Computed values

With GGA-PBEsol, we obtain for BaAg2As2 (space group I4/mmm) a formation energy per atom of -0.51 eV per atom. Calculations on Ca5Sn2 (space group Cccm) with r2SCAN, with independent particles yield a k_film(193 nm) of 1.58 and a film RI at 193 nm of 0.82. With r²SCAN, we obtain for V2SiO5 (space group I41/amd) a phonon mean free path at which the normalized cumulative κL reaches 0.5 (BTE with r2SCAN, T = 300 K) of 12.0 nm and a relative weight of four-phonon processes in the scattering of heat-conducting phonons at 300 K (r2SCAN Boltzmann transport) of 6.6 %. Calculations on Li2Tl2GeTe4 (space group Fmm2) with HSEsol yield a calculated band gap Eg of 0.85 eV. With r²SCAN, we obtain for orthorhombic ZrCuGe (space group No. 62) a formation energy per atom of -0.64 eV per atom. With r²SCAN, we obtain for hexagonal Hf5Si3N (space group No. 193) a hyperbolic bandwidth of 0.00 eV, a CIELAB chroma of 0.0, a L* colour parameter of 74, a color coordinate a* of 0.00, a CIELAB b* of 0.0 and a plasma energy (minimum over polarisation directions) of 2.40 eV. With HSE06, we obtain for CuAlTe2 (space group I-42d) a min[E_CB2(k) − E_CB1(k)] for k near the CBM (HSE06, up to 5 eV) of 0.00 eV. With Boltzmann equation in the hybrid HSE06, we obtain for rhombohedral CdGaSbS (space group No. 160) a proportion of lattice thermal conductivity due to interband phonon tunnelling at 300 K (Boltzmann transport, HSE06) of 0.50 %, a lattice thermal conductivity anisotropy ratio κ_max/κ_min at 300 K (BTE, HSE06) of 1.11, a smallest principal value of the HSE06 BTE lattice thermal conductivity tensor at 300 K of 10.78 W/(m·K), an average phonon linewidth-to-frequency ratio at 300 K from the Boltzmann transport equation with HSE06 of 1.04 % and a κl,avg (HSE06, T = 300 K) of 11.56 W/(m·K). Calculations on monoclinic Na2CuGaO4 (space group No. 10) with r2SCAN+U yield a formation energy per atom of -1.61 eV per atom. With r2SCAN, from the optical spectrum, we obtain for Sr2RuNbO6 (space group I4/m) a Drude plasma energy ħω_p of 2.20 eV. Calculations on orthorhombic URuSi (space group No. 62) with r²SCAN yield an average volume per atom of 17.2 Å3/atom. With Boltzmann equation in r2SCAN, we obtain for BaCa2MgSi2O8 (space group P-3) a wave-like tunneling fraction of the lattice thermal conductivity at 300 K from the Boltzmann transport equation with r2SCAN of 13.00 %, a ratio of largest to smallest principal lattice thermal conductivity at 300 K from the phonon Boltzmann equation at the r²SCAN level of 1.18, a κ_lat along the lowest-conductivity axis (T = 300 K, r²SCAN) of 3.11 W/(m·K), an average relative linewidth ⟨Γ/ω⟩ at 300 K from the r2SCAN phonon Boltzmann equation of 2.22 % and an average κL at 300 K (BTE, r2SCAN) of 3.30 W/(m·K). With phonons alone in r2SCAN, at 300 K, we obtain for Y2CuGaGe2 (space group Pmm2) a r2SCAN electron mean free path at 300 K, including any spin-orbit correction of 5.3 nm and a phonon-limited electrical resistivity at 300 K of 41.69 μΩ-cm. Calculations on the (211) surface of B2 CoAl (space group Pm-3m) with r²SCAN yield a specific surface energy of 2.72 J/m2. Calculations on the (131) surface of Mg2SnO4 (space group Cmc21) with r²SCAN yield a specific surface energy of 1.32 J/m2. With r2SCAN, for the best-conducting or the mean polarisation, we obtain for orthorhombic Co3AlSi5 (space group No. 44) (remark: above a zero of ε1 at 2.11 eV that is too damped to count) an energy of the first plasmon for the polarisation of highest conductivity or averaged over polarisations of 20.03 eV.